Calculated properties

| formula | space group | case | theory | remark | result | experimental value |
|---|---|---|---|---|---|---|
| cubic SrCu7O12 | #204 | - | DFT (r2SCAN) | - | net moment 0.00 μB/atom | - |
| orthorhombic Ta3Ru8Al6Si | #65 | - | DFT (r2SCAN) | - | volume 14.2 Å³/atom | - |
| Ni5OF8 | P-1 | - | r2SCANh | - | largest atomic moment 1.75 μB; magnetisation 0.00 T; lead of parallel spins over the best other order -17 meV per magnetic atom | - |
| tetragonal ordered Ba0.5Sr0.5O2 | #123 | - | hybrid DFT (HSE06) | - | net moment 0.00 μB/atom | - |
| orthorhombic Mn2ZrO6(310) | #60 | on: anion | DFT (r2SCAN) | - | adsorption energy of H on an anion -1.64 eV | - |
| orthorhombic V9W3Fe4Sb2 | #44 | - | DFT (r2SCAN) | the magnetic order is undecided | net moment 0.00 μB/atom | - |
| rock-salt RbI | #225 | - | hybrid DFT (HSE06) | - | theoretical least direct gap 4.93 eV | band gap = 6.3 eV (NaCl structure) |
| Fe16SnSi15O48 | P1 | - | r2SCAN+U | - | bulk modulus 91 GPa | - |
| tetragonal V7Si | #139 | - | DFT (r2SCAN) | - | net moment 0.00 μB/atom | - |
| monoclinic Zn2Ge3O8 | #15 | - | DFT (r2SCAN) | - | density 5.70 g/cm³; energy above competing phases 50 meV/atom; cohesive energy 4.60 eV/atom | Zn2Ge3O8 (ordered spinel, P4332): density = 5.72 g/cm³ (X-ray density) |
| orthorhombic Rb2SnO3 | #63 | - | hybrid DFT (HSE06) | - | theoretical band gap 3.93 eV | - |
| MoAs23Te12Se24 | Pm | - | vdW-DF-cx | - | volume 24.7 Å³/atom | - |
| triclinic Cd7GaP16 | #1 | - | r2SCANh | - | volume 23.0 Å³/atom | - |
| cubic Cu3Ta4O12 | #204 | - | r2SCAN+U | - | energy of formation -2.51 eV/atom | - |
| trigonal CsSc3Th2Se6 | #164 | - | DFT (r2SCAN) | - | shear modulus 35 GPa; Young's modulus 91 GPa | - |
| Li4Sc3Zr7Ir8Cu3Sn6Sb4 | Pm | - | DFT (r2SCAN) | - | shear modulus 70 GPa; Young's modulus 179 GPa | - |
| monoclinic BeIn2SiO6 | #14 | - | HISS | - | theoretical band gap by HISS 5.21 eV; theoretical excess of the least direct gap over the band gap by HISS 0.00 eV | - |
| rhombohedral KSc4Zr4Nb2C9F2 | #166 | - | DFT (r2SCAN) | - | theoretical band gap 0.00 eV | - |
| rhombohedral Li2Ga2TiGeO8 | #146 | hydrogen interstitial defect | the study of a defect in HSE06 (with r2SCAN's lattice and size correction) | - | defect's donor level by HSE06, below the conduction-band bottom 1.07 eV; defect's acceptor level by HSE06, above the valence-band top 4.60 eV; defect's deepest level by HSE06, from the nearer band edge 1.07 eV; formation energy of interstitial H⁺ at the valence-band top, from H2 gas, by HSE06 -2.53 eV | - |
| orthorhombic Bi2Se2S | #62 | - | vdW-DF-cx | - | density 7.59 g/cm³; energy above competing phases 17 meV/atom | - |
| tetragonal NaGdZn6Ni8(CN)32 | #82 | - | DFT (r2SCAN) | - | density 2.09 g/cm³; energy above competing phases 275 meV/atom; cohesive energy 5.46 eV/atom | - |
| orthorhombic Ba6Al2Te3O18 | #71 | - | DFT (r2SCAN) | - | density 6.56 g/cm³; energy above competing phases 46 meV/atom; cohesive energy 5.10 eV/atom | - |
| orthorhombic CsCoSiO4 | #33 | - | r2SCAN+U | - | energy of formation -2.21 eV/atom | - |
| orthorhombic CoCuAl2(011) | #67 | no spin | DFT (r2SCAN) | - | surface energy 2.00 J/m2 | - |
| KAgF2 | P63/mmc | (11-24) surface | DFT (r2SCAN) | - | surface energy 0.34 J/m2 | - |
| hexagonal MoTeSe | #186 | - | r2SCAN+rVV10 | - | bulk modulus 46 GPa | - |
| monoclinic Sc11Te16 | #12 | - | r2SCAN+rVV10 | - | bulk modulus 39 GPa | - |
| monoclinic MoSiO2(PO4) | #14 | - | r2SCAN+U+rVV10 | - | largest atomic moment 1.62 μB; magnetisation 0.00 T; lead of parallel spins over the best other order -80 meV per magnetic atom | - |
| tetragonal RbBaCaH3S(001) | #129 | - | DFT (r2SCAN) | - | surface energy 0.15 J/m2 | - |
| cubic PaGe | #225 | - | DFT (r2SCAN) | - | theoretical band gap 0.00 eV | - |
| rhombohedral CdCl2 | #166 | - | r2SCAN+rVV10 | - | density-of-states mass of the electrons 0.38 mₑ; density-of-states mass of the holes 11.73 mₑ; electrons' least distance to the next band, among the states near their edge 2.52 eV; electron mass in the lightest direction 0.37 mₑ; electron mass in the heaviest direction 0.42 mₑ; distance from the electrons' edge to the other spin's 0.00 eV | - |
| rhombohedral SiB31P32 | #160 | - | r2SCAN+rVV10 | - | energy of formation -0.44 eV/atom | - |